Formula, Case, Method, Remark, dNN of In [Å]
indium interstitial in amorphous Y2O3, "q = +2, average of the lowest-energy sites of the cells", DFT-r2SCAN, this method missed its lab check; a learned potential made the glass, 2.18